First-principles data

MgZnS2 [Pmc21, No. 26]; rMS-RPBEl; mean atomic volume: 21.8 A^3/atom
Ga2Al4N5P [P3m1, No. 156]; AM05 (remark: doubtful: it includes the strain energy of another functional's geometry); E_f: -0.94 eV per atom
LiS8 [P-1], at 3 GPa; LDA; mean atomic volume: 17.7 A^3/atom
MgCd5Te6 [Pm, No. 6]; r2SCAN; mean atomic volume: 35.0 A^3/atom
Mg4TaPN6 [Cm]; PBEsol; lowest zone-centre optic mode frequency (negative when imaginary): 160.7 cm^-1; average ε∞: 4.933; n_avg (long-wavelength limit, mean over directions): 2.221
AuPd [P3m1, No. 156]; r2SCAN; resistivity–mean free path product in the basal plane: 8.034 10⁻¹⁶ Ω m²; ρ0 × λ (∥ c): 17.19 10⁻¹⁶ Ω m²
BaIn2TeSe3 [C2]; PBEsol; hole eff. mass (directional harmonic avg.): 0.783 m_0; Hill-averaged shear modulus GH: 15.33 GPa; Hill Young's modulus EH: 38.62 GPa; maximum zone-centre phonon frequency ω_max of the modelled cell: 225.7 cm^-1; E_mix (ref. BaIn2Te4 and BaIn2Se4, both I422): 10.49 meV atom⁻¹; isotropic Poisson ratio (VRH): 0.260
phosphonium bromide (PH4Br) [P4/nmm, No. 129], [100]–[001] shear strain: +1.5%; r2SCAN+D3(BJ); lowest zone-centre optic mode frequency (negative when imaginary): 62.46 cm^-1